Calculations on PtCo3Al4 in P4/mmm (+1.5% [110] uniaxial strain, lateral dimensions fixed) with r²SCAN yield a density of states within about 0.2 eV of the Fermi level of 0.311 states/eV per atom, an energy relative to the unstrained cell of 2.908 meV/atom and a uniaxial stress, positive in tension of 5.157 GPa.
With r²SCAN, we obtain for Ti3Pd5 in P4/mmm (under an applied pressure of 15 GPa) a density of states within about 0.2 eV of the Fermi level of 0.588 states/eV per atom.
Calculations on CaMgNiGa2 in P4/mmm with PBEsol yield a density of states within about 0.2 eV of the Fermi level of 0.507 states/eV per atom.
Calculations on Ta3C in Cmcm with optB86b-vdW yield a density of states within about 0.2 eV of the Fermi level of 0.475 states/eV per atom.
Calculations on NiCu3Ru5 in Imm2 with r²SCAN yield a density of states within about 0.2 eV of the Fermi level of 0.933 states/eV per atom.
With PBEsol, we obtain for ZrPdCuTl in F-43m a density of states within about 0.2 eV of the Fermi level of 0.378 states/eV per atom and a mean Fermi velocity of 4.946 10⁵ m/s.
With TM, we obtain for Y3GaO in Pm-3m a density of states within about 0.2 eV of the Fermi level of 0.551 states/eV per atom.
Calculations on AlB2-type plutonium diboride (+1% [0001] uniaxial strain) with LDA (remark: not the ground state) yield a density of states within about 0.2 eV of the Fermi level of 1.814 states/eV per atom, a mean Fermi velocity of 1.472 10⁵ m/s, a spin polarisation near the Fermi level of 65.55 %, a largest spin moment on one atom of 3.505 μB, an energy relative to the unstrained cell of 1.198 meV/atom and a uniaxial stress, positive in tension of 3.579 GPa.
Calculations on SrPdCu4 in P-6m2 (+1.5% (0001) biaxial strain, out-of-plane dimension fixed) with N12 (remark: doubtful: the k-mesh, or the interpolation on it, may be too coarse) yield a density of states within about 0.2 eV of the Fermi level of 0.310 states/eV per atom.
Calculations on Li2Pt2Ga in Immm with r²SCAN yield a density of states within about 0.2 eV of the Fermi level of 0.223 states/eV per atom.
With HSE06, we obtain for Ca2Pd2Zn in Immm (+5.4% shear, axes [010] and [100]) a density of states within about 0.2 eV of the Fermi level of 0.329 states/eV per atom, an energy relative to the unstrained cell of 7.211 meV/atom and a shear stress of 1.966 GPa.
With r²SCAN, we obtain for Ag2Cu7 in P-31m a density of states within about 0.2 eV of the Fermi level of 0.274 states/eV per atom, a shear modulus (Hill average) of 44.95 GPa, a Young's modulus (Hill average) of 122.0 GPa, an elastic constant C11 of 210.5 GPa, an elastic constant C12 of 113.2 GPa and an elastic constant C13 of 101.0 GPa.
Calculations on CoPt3GeSi3 in Pm (-2.4% isotropic strain within the (010) plane) with LDA yield a density of states within about 0.2 eV of the Fermi level of 0.274 states/eV per atom.
With BEEF-vdW, we obtain for Nb6FePd in Pm-3 a density of states within about 0.2 eV of the Fermi level of 0.865 states/eV per atom, a shear modulus (Hill average) of 77.40 GPa, a Young's modulus (Hill average) of 204.2 GPa, an elastic constant C11 of 357.9 GPa, an elastic constant C12 of 103.0 GPa and an elastic constant C44 of 54.77 GPa.
With PBEsol, we obtain for Fe7Ni in Cmmm (+3.6% isotropic strain within the (001) plane) a density of states within about 0.2 eV of the Fermi level of 1.007 states/eV per atom, a spin polarisation near the Fermi level of 8.72 %, a largest spin moment on one atom of 2.473 μB and a mean in-plane stress, positive in tension of 10.57 GPa.
Calculations on MnRh5Cu2 in I4/mmm (-0.8% biaxial strain in the (100) plane) with PBEsol yield a density of states within about 0.2 eV of the Fermi level of 0.953 states/eV per atom, a spin polarisation near the Fermi level of 24.28 %, a largest spin moment on one atom of 2.322 μB, an energy relative to the unstrained cell of 1.852 meV/atom and a mean in-plane stress, positive in tension of -2.966 GPa.
With LDA, we obtain for cadmium monoxide in Fm-3m (-1% isotropic strain within the (001) plane) a density of states within about 0.2 eV of the Fermi level of 0.181 states/eV per atom, a mean Fermi velocity of 2.358 10⁵ m/s, an energy relative to the unstrained cell of 1.938 meV/atom and a mean in-plane stress, positive in tension of -2.531 GPa.
Calculations on FeMnO3 in P21/m (under an applied pressure of 4 GPa) with PBEsol yield a density of states within about 0.2 eV of the Fermi level of 0.380 states/eV per atom, a spin polarisation near the Fermi level of -89.24 % and a largest spin moment on one atom of 3.616 μB.
Calculations on TiTaNbCo in F-43m with LDA yield a density of states within about 0.2 eV of the Fermi level of 0.889 states/eV per atom.
With r2SCAN+D3(BJ), we obtain for In3Te4 in R-3m a density of states within about 0.2 eV of the Fermi level of 0.192 states/eV per atom.
Calculations on TeO2Br2 in P4/mmm with r²SCAN yield a density of states within about 0.2 eV of the Fermi level of 0.536 states/eV per atom.
Calculations on IrRu7 in Fm-3m with revTPSS yield a density of states within about 0.2 eV of the Fermi level of 0.992 states/eV per atom.
With rSCAN, we obtain for Pt7Cu in Fm-3m (under an applied pressure of 10 GPa) a density of states within about 0.2 eV of the Fermi level of 1.116 states/eV per atom.
With TM, we obtain for LuCu2Si in Cmcm a density of states within about 0.2 eV of the Fermi level of 0.410 states/eV per atom.